Computed values

Task: estimate the r2SCAN with spin–orbit coupling result for electrons in InMgY (P6̄2m) (remark: The undoped crystal's own electrons and holes change the coefficient by 10 μV/K or more up to 10²¹ per cm³ at 300 K, up to 10²¹ at 600 K and up to 10²¹ at 900 K, and the second set's often at heavier doping and lower temperature too. Those values hang on the overlap, and on giving electrons and holes the same relaxation time. r2SCAN can close a real gap. HSE06 gives these bands no gap).
Answer: peak relaxation-time-normalized power factor at 300 K 2.4 ×10¹⁰ W/(m K² s), peak relaxation-time-normalized power factor at 600 K 9.2 ×10¹⁰ W/(m K² s) and peak relaxation-time-normalized power factor at 900 K 14 ×10¹⁰ W/(m K² s)

Task: estimate the HSE06 with spin–orbit coupling result for electrons in β-V₂O₅ (P2₁/m).
Answer: peak relaxation-time-normalized power factor at 300 K 9.6 ×10¹⁰ W/(m K² s), peak relaxation-time-normalized power factor at 600 K 24 ×10¹⁰ W/(m K² s) and peak relaxation-time-normalized power factor at 900 K 37 ×10¹⁰ W/(m K² s)

Task: estimate the HSE06 with spin–orbit coupling result for holes in LiPN2 (I-42d).
Answer: peak relaxation-time-normalized power factor at 300 K 20 ×10¹⁰ W/(m K² s), peak relaxation-time-normalized power factor at 600 K 55 ×10¹⁰ W/(m K² s) and peak relaxation-time-normalized power factor at 900 K 73 ×10¹⁰ W/(m K² s)

Q: What does r2SCAN with spin–orbit coupling give for electrons in Zr₃PbO₇ (P2₁/m)?
A: The peak relaxation-time-normalized power factor at 300 K is 4.3 ×10¹⁰ W/(m K² s), the peak relaxation-time-normalized power factor at 600 K is 8.3 ×10¹⁰ W/(m K² s) and the peak relaxation-time-normalized power factor at 900 K is 11 ×10¹⁰ W/(m K² s).

Task: estimate the HSE06 with spin–orbit coupling result for electrons in pyrochlore Lu2Ge2O7 (Fd-3m).
Answer: peak relaxation-time-normalized power factor at 300 K 2.4 ×10¹⁰ W/(m K² s), peak relaxation-time-normalized power factor at 600 K 6.5 ×10¹⁰ W/(m K² s) and peak relaxation-time-normalized power factor at 900 K 12 ×10¹⁰ W/(m K² s)

Q: What does HSE06 with spin–orbit coupling give for electrons in LiK₂BO₃ (C2)?
A: The peak relaxation-time-normalized power factor at 300 K is 3.1 ×10¹⁰ W/(m K² s), the peak relaxation-time-normalized power factor at 600 K is 8.5 ×10¹⁰ W/(m K² s) and the peak relaxation-time-normalized power factor at 900 K is 15 ×10¹⁰ W/(m K² s).

Task: estimate the r2SCAN with spin–orbit coupling result for electrons in La₂O₂Te (I4/mmm).
Answer: peak relaxation-time-normalized power factor at 300 K 23 ×10¹⁰ W/(m K² s), peak relaxation-time-normalized power factor at 600 K 44 ×10¹⁰ W/(m K² s) and peak relaxation-time-normalized power factor at 900 K 54 ×10¹⁰ W/(m K² s)

Q: What does r2SCAN with spin–orbit coupling give for electrons in AlCuTeS (I2₁2₁2₁)?
A: The peak relaxation-time-normalized power factor at 600 K with S at least 100 μV K⁻¹ in absolute value is 5.5 ×10¹⁰ W/(m K² s) and the peak relaxation-time-normalized power factor at 900 K with S at least 100 μV K⁻¹ in absolute value is 11 ×10¹⁰ W/(m K² s).

Task: estimate the HSE06 with spin–orbit coupling result for electrons in C₈H₆Br₂HgN₄ (P2₁/c).
Answer: peak relaxation-time-normalized power factor at 300 K 8.0 ×10¹⁰ W/(m K² s), peak relaxation-time-normalized power factor at 600 K 9.9 ×10¹⁰ W/(m K² s) and peak relaxation-time-normalized power factor at 900 K 10 ×10¹⁰ W/(m K² s)

Task: estimate the r2SCAN with spin–orbit coupling result for electrons in α-B₂O₃ (P3₁21).
Answer: peak relaxation-time-normalized power factor at 300 K 10 ×10¹⁰ W/(m K² s), peak relaxation-time-normalized power factor at 600 K 25 ×10¹⁰ W/(m K² s) and peak relaxation-time-normalized power factor at 900 K 38 ×10¹⁰ W/(m K² s)

Task: estimate the HSE06 with spin–orbit coupling result for electrons in TlAlCl4 (Pnma).
Answer: peak relaxation-time-normalized power factor at 300 K 12 ×10¹⁰ W/(m K² s), peak relaxation-time-normalized power factor at 600 K 13 ×10¹⁰ W/(m K² s) and peak relaxation-time-normalized power factor at 900 K 12 ×10¹⁰ W/(m K² s)

Q: What does r2SCAN with spin–orbit coupling give for electrons in ordered Mg₀.₂Hg₀.₈Se (I4̄m2) (remark: The undoped crystal's own electrons and holes change the coefficient by 10 μV/K or more up to 10¹⁸ per cm³ at 300 K, up to 10¹⁸ at 600 K and up to 10¹⁹ at 900 K, and the second set's often at heavier doping and lower temperature too. Those values hang on the gap, and on giving electrons and holes the same relaxation time. r2SCAN can close a real gap. HSE06 gives these bands a gap of 0.32 eV)?
A: The peak relaxation-time-normalized power factor at 300 K is 0.54 ×10¹⁰ W/(m K² s), the peak relaxation-time-normalized power factor at 600 K is 1.9 ×10¹⁰ W/(m K² s) and the peak relaxation-time-normalized power factor at 900 K is 3.8 ×10¹⁰ W/(m K² s).

Task: estimate the r2SCAN with spin–orbit coupling result for electrons in La2GeI2 (P-3m1) (remark: The undoped crystal's own electrons and holes change the coefficient by 10 μV/K or more up to 10¹⁹ per cm³ at 600 K and up to 10²⁰ at 900 K, and the second set's often at heavier doping and lower temperature too. Those values hang on the gap, and on giving electrons and holes the same relaxation time. r2SCAN usually makes a gap too narrow. HSE06 gives these bands a gap of 0.55 eV).
Answer: peak relaxation-time-normalized power factor at 300 K 14 ×10¹⁰ W/(m K² s), peak relaxation-time-normalized power factor at 600 K 34 ×10¹⁰ W/(m K² s) and peak relaxation-time-normalized power factor at 900 K 52 ×10¹⁰ W/(m K² s)

Q: What does HSE06 with spin–orbit coupling give for electrons in anorpiment (As₂S₃) (P1̄)?
A: The peak relaxation-time-normalized power factor at 300 K is 11 ×10¹⁰ W/(m K² s), the peak relaxation-time-normalized power factor at 600 K is 18 ×10¹⁰ W/(m K² s) and the peak relaxation-time-normalized power factor at 900 K is 23 ×10¹⁰ W/(m K² s).

Q: What does r2SCAN with spin–orbit coupling give for electrons in K2Hg3Ge2S8 (C2)?
A: The peak relaxation-time-normalized power factor at 300 K is 2.9 ×10¹⁰ W/(m K² s), the peak relaxation-time-normalized power factor at 600 K is 7.6 ×10¹⁰ W/(m K² s) and the peak relaxation-time-normalized power factor at 900 K is 13 ×10¹⁰ W/(m K² s).

Task: estimate the r2SCAN with spin–orbit coupling result for electrons in Zr₂ZnNaF₁₁ (C2/m) (remark: The electrons are so heavy that they may hop rather than move in bands, which the calculation assumes).
Answer: peak relaxation-time-normalized power factor at 300 K 17 ×10¹⁰ W/(m K² s), peak relaxation-time-normalized power factor at 600 K 16 ×10¹⁰ W/(m K² s) and peak relaxation-time-normalized power factor at 900 K 13 ×10¹⁰ W/(m K² s)

Q: What does HSE06 with spin–orbit coupling give for electrons in ordered Hg₀.₂₅Cd₀.₇₅Te (P4̄3m)?
A: The peak relaxation-time-normalized power factor at 300 K is 1.0 ×10¹⁰ W/(m K² s), the peak relaxation-time-normalized power factor at 600 K is 2.8 ×10¹⁰ W/(m K² s) and the peak relaxation-time-normalized power factor at 900 K is 6.5 ×10¹⁰ W/(m K² s).

Task: estimate the r2SCAN with spin–orbit coupling result for electrons in As₂Se₃ (P3̄m1) (remark: The undoped crystal's own electrons and holes change the coefficient by 10 μV/K or more up to 10¹⁸ per cm³ at 600 K and up to 10¹⁹ at 900 K, and the second set's often at heavier doping and lower temperature too. Those values hang on the gap, and on giving electrons and holes the same relaxation time. r2SCAN usually makes a gap too narrow. HSE06 gives these bands a gap of 0.83 eV).
Answer: peak relaxation-time-normalized power factor at 300 K with S at least 100 μV K⁻¹ in absolute value 11 ×10¹⁰ W/(m K² s) and peak relaxation-time-normalized power factor at 600 K with S at least 100 μV K⁻¹ in absolute value 32 ×10¹⁰ W/(m K² s)

Task: estimate the r2SCAN with spin–orbit coupling result for holes in CuPt-type In₀.₅Ga₀.₅As (remark: The undoped crystal's own electrons and holes change the coefficient by 10 μV/K or more up to 10¹⁸ per cm³ at 300 K, up to 10¹⁹ at 600 K and up to 10¹⁹ at 900 K, and the second set's often at heavier doping and lower temperature too. Those values, of which some even have their sign reversed, hang on the gap, and on giving electrons and holes the same relaxation time. r2SCAN usually makes a gap too narrow. HSE06 gives these bands a gap of 0.38 eV).
Answer: peak relaxation-time-normalized power factor at 300 K with S at least 100 μV K⁻¹ in absolute value 5.3 ×10¹⁰ W/(m K² s) and peak relaxation-time-normalized power factor at 600 K with S at least 100 μV K⁻¹ in absolute value 22 ×10¹⁰ W/(m K² s)

Q: What does HSE06 with spin–orbit coupling give for holes in BaP₃ (C2/m)?
A: The peak relaxation-time-normalized power factor at 300 K with S at least 100 μV K⁻¹ in absolute value is 17 ×10¹⁰ W/(m K² s).

Q: What does r2SCAN with spin–orbit coupling give for electrons in Ga₄Ba₃O₉ (P1̄)?
A: The peak relaxation-time-normalized power factor at 300 K is 2.6 ×10¹⁰ W/(m K² s), the peak relaxation-time-normalized power factor at 600 K is 7.2 ×10¹⁰ W/(m K² s) and the peak relaxation-time-normalized power factor at 900 K is 13 ×10¹⁰ W/(m K² s).

Task: estimate the HSE06 with spin–orbit coupling result for electrons in HgGeS (Pmmn).
Answer: peak relaxation-time-normalized power factor at 300 K 10 ×10¹⁰ W/(m K² s), peak relaxation-time-normalized power factor at 600 K 33 ×10¹⁰ W/(m K² s) and peak relaxation-time-normalized power factor at 900 K 58 ×10¹⁰ W/(m K² s)

Q: What does HSE06 with spin–orbit coupling give for holes in Si₂BAs (I4̄2d)?
A: The peak relaxation-time-normalized power factor at 300 K with S at least 100 μV K⁻¹ in absolute value is 10 ×10¹⁰ W/(m K² s) and the peak relaxation-time-normalized power factor at 600 K with S at least 100 μV K⁻¹ in absolute value is 40 ×10¹⁰ W/(m K² s).

Task: estimate the HSE06 with spin–orbit coupling result for electrons in ZnRb₃H₅ (I4/mcm).
Answer: peak relaxation-time-normalized power factor at 300 K 11 ×10¹⁰ W/(m K² s), peak relaxation-time-normalized power factor at 600 K 35 ×10¹⁰ W/(m K² s) and peak relaxation-time-normalized power factor at 900 K 60 ×10¹⁰ W/(m K² s)